Computed values

Q: What does r2SCAN ΔSCF on r2SCAN+rVV10 geometries give for a Ru atom (bonded to 4 O) of intact adsorbed RuO4 on Cl:Si0.5Ge0.5(100)-(2×1) with both atoms of every dimer singly Cl-terminated (coverage 0.82 × 10¹⁴ cm⁻²) (remark: not checked against measurements; one random arrangement of the alloy; at best metastable, as a reacted form is lower; a bond of the surface opens; less sure for a transition metal in a compound)?
A: The Ru 3d5/2 XPS shift due to initial-state effects, relative to Ru with 4 bonded O neighbors in RuO4 vapor is -2.21 eV.